DFT (r2SCAN) predicts that SrPd<sub>2</sub>As<sub>2</sub> (I4/mmm, no. 139) has a ratio of the two largest principal plasma energies (smaller/larger) of 0.77.
DFT (r2SCAN) predicts that LiMgIrSn (F-43m, no. 216) has a ratio of the two largest principal plasma energies (smaller/larger) of 1.
DFT (r2SCAN) predicts that K<sub>9</sub>Ca<sub>3</sub>Rh<sub>4</sub>Si<sub>4</sub> (P4/mmm, no. 123) has a ratio of the two largest principal plasma energies (smaller/larger) of 1, an average interband ε<sub>2</sub> from 800 to 2500 nm of 10.6, an average C<sub>abs</sub>/V of a small sphere in water (λ = 700–1350 nm) of 17.1 μm² per μm³ and an average C<sub>abs</sub>/V of a small sphere in water (λ = 400–700 nm) of 58.2 μm² per μm³.
DFT (r2SCAN) predicts that NaSn<sub>2</sub> (P6/mmm, no. 191) has a ratio of the two largest principal plasma energies (smaller/larger) of 0.49.
DFT (r2SCAN) predicts that NaCu3S8 (R-3) has a ratio of the two largest principal plasma energies (smaller/larger) of 1, an average interband ε<sub>2</sub> from 800 to 2500 nm of 16.4, an average C<sub>abs</sub>/V of a small sphere in water (λ = 700–1350 nm) of 24.9 μm² per μm³ and an average C<sub>abs</sub>/V of a small sphere in water (λ = 400–700 nm) of 15.0 μm² per μm³.
DFT (r2SCAN) gives Sr<sub>2</sub>In (P6<sub>3</sub>/mmc, no. 194) a ratio of the two largest principal plasma energies (smaller/larger) of 0.66.
DFT (r2SCAN) predicts that Na<sub>5</sub>Pt<sub>3</sub>B (P-62m, no. 189) has a ratio of the two largest principal plasma energies (smaller/larger) of 0.40.
DFT (r2SCAN) predicts that InZrS<sub>2</sub> (R3m, no. 160) has a ratio of the two largest principal plasma energies (smaller/larger) of 1, an average interband ε<sub>2</sub> from 800 to 2500 nm of 16.4, an average C<sub>abs</sub>/V of a small sphere in water (λ = 700–1350 nm) of 14.2 μm² per μm³ and an average C<sub>abs</sub>/V of a small sphere in water (λ = 400–700 nm) of 12.8 μm² per μm³.
DFT (r2SCAN) gives CaPdP (P-6m2, no. 187) a ratio of the two largest principal plasma energies (smaller/larger) of 1.
r²SCAN+rVV10 gives BaCu<sub>2</sub>Ga (P6<sub>3</sub>/mmc, no. 194) a ratio of the two largest principal plasma energies (smaller/larger) of 1.
DFT (r2SCAN) gives YThP2 (R-3m) a ratio of the two largest principal plasma energies (smaller/larger) of 0.93.
DFT (PBEsol) predicts that TiW<sub>2</sub>B<sub>4</sub> (Immm, no. 71) (wavelength: 633, thickness: 10) has a ratio of the two largest principal plasma energies (smaller/larger) of 1, a reflectivity at 633 nm of 57 %, a Q<sub>LSP</sub> (−ε′/ε″) at 633 nm of 0.20, a lightness L* of 78, an a* value of 2 and a CIELAB yellow-blue coordinate b* of 4.
DFT (r2SCAN) predicts that TaP (tantalum phosphide) (I4<sub>1</sub>md, no. 109) (remark: only rough, in a semimetal) has a ratio of the two largest principal plasma energies (smaller/larger) of 1.
r²SCAN+rVV10 predicts that NbSeS (P6<sub>3</sub>mc, no. 186) has a ratio of the two largest principal plasma energies (smaller/larger) of 1.
r²SCAN+rVV10 gives KCu2S2 (Pnma) a ratio of the two largest principal plasma energies (smaller/larger) of 0.65.
r²SCAN+rVV10 gives LuCBr (C2/m, no. 12) a ratio of the two largest principal plasma energies (smaller/larger) of 0.74.
DFT (r2SCAN) gives Cu<sub>3</sub>MgS<sub>8</sub> (C2/m, no. 12) a ratio of the two largest principal plasma energies (smaller/larger) of 0.84, an average interband ε<sub>2</sub> from 800 to 2500 nm of 11.1, an average C<sub>abs</sub>/V of a small sphere in water (λ = 700–1350 nm) of 28.4 μm² per μm³ and an average C<sub>abs</sub>/V of a small sphere in water (λ = 400–700 nm) of 10.5 μm² per μm³.
r²SCAN+rVV10 predicts that Tl4SnSe3 (I4/mcm) (remark: only rough, in a semimetal) has a ratio of the two largest principal plasma energies (smaller/larger) of 0.45.
r²SCAN+rVV10 gives KCu<sub>8</sub>Se<sub>8</sub> (P-3m1, no. 164) a ratio of the two largest principal plasma energies (smaller/larger) of 1.
DFT (r2SCAN) gives MgAuGe (F-43m) a ratio of the two largest principal plasma energies (smaller/larger) of 1.
DFT (r2SCAN) predicts that Na<sub>2</sub>Pt<sub>2</sub>B (P4/mbm, no. 127) has a ratio of the two largest principal plasma energies (smaller/larger) of 1.
DFT (r2SCAN) gives Ag<sub>2</sub>Nb<sub>3</sub>TeS<sub>6</sub> (Amm2, no. 38) a ratio of the two largest principal plasma energies (smaller/larger) of 1, an average interband ε<sub>2</sub> from 800 to 2500 nm of 1.5, an average C<sub>abs</sub>/V of a small sphere in water (λ = 700–1350 nm) of 1.6 μm² per μm³ and an average C<sub>abs</sub>/V of a small sphere in water (λ = 400–700 nm) of 9.0 μm² per μm³.
r²SCAN+rVV10 gives PbLu<sub>2</sub>O<sub>2</sub> (I4/mmm, no. 139) a ratio of the two largest principal plasma energies (smaller/larger) of 1.
r²SCAN+rVV10 predicts that Ac<sub>4</sub>BiSb<sub>3</sub>O<sub>4</sub> (Pmm2, no. 25) has a ratio of the two largest principal plasma energies (smaller/larger) of 0.99.